Simulation summary

Formula, Space group, Functional, Volume [Å³ per atom]
Al₁₂FeV, No. 38, r2SCAN, 15.4
Sr₂PI, No. 166, r2SCAN+rVV10, 34.1
K2PtTeS, Imm2, r2SCAN+rVV10, 27.7
AlGaNi₄La₂, No. 164, r2SCAN, 18.4
RhTh, No. 63, r2SCAN, 23.2
Ag2CuPdCl6, P1, r2SCAN+rVV10, 22.3
Cu₂Na₂CsCl₆, No. 2, r2SCAN+rVV10, 26.6
NpY₂Rb₂Se₆, No. 12, r2SCAN+rVV10, 32.7
V13Cr3, Amm2, r2SCAN, 13.1
Ti4Ni3Pd2, C2/m, r2SCAN, 13.9
CaAg₂Cs₃Br₉, No. 164, r2SCAN+rVV10, 32.8
SnGe2Cl6, C2/c, r2SCAN+rVV10, 27.4
LaTl₂CsBr₆, No. 146, r2SCAN+rVV10, 41.1
Al₅Mg₃, No. 194, r2SCAN, 19.6
Zn₂Pt₂MgY, No. 164, r2SCAN, 17.9
ZrTaAs, Pnma, r2SCAN, 18.1